Computed values

Ba2V2Ni2As3P in C2
functional: r2SCAN meta-GGA
ρ: 5.981 g/cm3
mean nearest-neighbour (NN) spacing: 2.556 angstrom
length of lattice vector a: 5.642 angstrom
b: 13.07 angstrom
lattice constant c: 5.643 angstrom
angle β between the conventional lattice vectors a and c: 90.03 degrees

Cd3PbS4 in Pm-3m
functional: r²SCAN+rVV10
ρ: 6.460 g/cm3
mean nearest-neighbour (NN) spacing: 2.786 angstrom
length of lattice vector a: 5.571 angstrom
mean Pb–neighbor distance (6 nearest neighbors): 2.786 angstrom
mean Cd–neighbor distance (6 nearest neighbors): 2.786 angstrom

trigonal BaSrAg6In in P3m1, No. 156
functional: r2SCAN meta-GGA
ρ: 7.564 g/cm3
mean nearest-neighbour (NN) spacing: 2.957 angstrom
length of lattice vector a: 6.314 angstrom
lattice constant c: 6.276 angstrom
mean Sr–neighbor distance (18 nearest neighbors): 3.619 angstrom
mean Ba–neighbor distance (18 nearest neighbors): 3.627 angstrom

orthorhombic Sr2Cu3S2O3 in Imm2, No. 44
functional: r2SCAN meta-GGA
ρ: 5.080 g/cm3
mean nearest-neighbour (NN) spacing: 2.189 angstrom
length of lattice vector a: 3.745 angstrom
b: 4.342 angstrom
lattice constant c: 19.22 angstrom
mean O–neighbor distance (2 nearest neighbors): 2.045 angstrom

tetragonal AgAl3In2Se8 in P-4, No. 81
functional: r2SCAN meta-GGA
ρ: 4.675 g/cm3
mean nearest-neighbour (NN) spacing: 2.429 angstrom
length of lattice vector a: 5.655 angstrom
lattice constant c: 11.67 angstrom
mean In–neighbor distance (4 nearest neighbors): 2.618 angstrom
mean Al–neighbor distance (4 nearest neighbors): 2.408 angstrom

ReW2Ni12 in I4/m
functional: r2SCAN meta-GGA
ρ: 12.34 g/cm3
mean nearest-neighbour (NN) spacing: 2.499 angstrom
length of lattice vector a: 5.662 angstrom
lattice constant c: 10.56 angstrom
mean Re–neighbor distance (12 nearest neighbors): 2.508 angstrom
mean W–neighbor distance (12 nearest neighbors): 2.523 angstrom

orthorhombic CrInSe3 in Cmc2_1, No. 36
functional: r²SCAN+rVV10
ρ: 5.629 g/cm3
mean nearest-neighbour (NN) spacing: 2.562 angstrom
length of lattice vector a: 3.913 angstrom
b: 18.94 angstrom
lattice constant c: 6.429 angstrom
mean In–neighbor distance (4 nearest neighbors): 2.586 angstrom

orthorhombic ScSnGe2 in Cmcm, No. 63
functional: r2SCAN meta-GGA
ρ: 6.232 g/cm3
mean nearest-neighbour (NN) spacing: 2.786 angstrom
length of lattice vector a: 5.962 angstrom
b: 10.12 angstrom
lattice constant c: 5.459 angstrom
mean Ge–neighbor distance (12 nearest neighbors): 3.105 angstrom

rhombohedral NaLi2Rh3S6 in R-3, No. 148
functional: HSE06 hybrid DFT
ρ: 4.537 g/cm3
mean nearest-neighbour (NN) spacing: 2.455 angstrom
length of lattice vector a: 6.159 angstrom
lattice constant c: 17.98 angstrom
mean Li–neighbor distance (8 nearest neighbors): 2.783 angstrom
mean Na–neighbor distance (8 nearest neighbors): 2.808 angstrom

cubic Mo6SnPb in Pm-3, No. 200
functional: r2SCAN meta-GGA
ρ: 11.10 g/cm3
mean nearest-neighbour (NN) spacing: 2.610 angstrom
mean Sn–neighbor distance (12 nearest neighbors): 2.858 angstrom
mean Pb–neighbor distance (12 nearest neighbors): 2.876 angstrom

V4Ru8GaSi3 in Pmmm
functional: r2SCAN meta-GGA
ρ: 9.313 g/cm3
mean nearest-neighbour (NN) spacing: 2.549 angstrom
length of lattice vector a: 5.918 angstrom
b: 5.920 angstrom
lattice constant c: 5.935 angstrom
mean Ga–neighbor distance (8 nearest neighbors): 2.563 angstrom

rhombohedral W3P2N in R32, No. 155
functional: GGA-PBEsol
ρ: 13.40 g/cm3
mean nearest-neighbour (NN) spacing: 2.333 angstrom
length of lattice vector a: 5.423 angstrom
lattice constant c: 9.159 angstrom
mean N–neighbor distance (6 nearest neighbors): 2.303 angstrom
mean P–neighbor distance (6 nearest neighbors): 2.410 angstrom